3-layer MoSe$_{2}$ with AbA CaC AbA stacking, registry given bottom first, anions in caps, symmetric dual-gate FET doping, electronic T = 300 K, frozen ions
functional: rev-vdW-DF2 with spin-orbit coupling
remark: not checked against measurements
n_1/n$_{tot}$ (layers numbered from the bottom) at electron doping n$_{tot}$ = 1×10¹³ cm⁻²: 0.24
n_2/n$_{tot}$ (layers numbered from the bottom) at electron doping n$_{tot}$ = 1×10¹³ cm⁻²: 0.52
n_3/n$_{tot}$ (layers numbered from the bottom) at electron doping n$_{tot}$ = 1×10¹³ cm⁻²: 0.24
n_1/n$_{tot}$ (layers numbered from the bottom) at electron doping n$_{tot}$ = 3×10¹³ cm⁻²: 0.26
n_2/n$_{tot}$ (layers numbered from the bottom) at electron doping n$_{tot}$ = 3×10¹³ cm⁻²: 0.47
n_3/n$_{tot}$ (layers numbered from the bottom) at electron doping n$_{tot}$ = 3×10¹³ cm⁻²: 0.26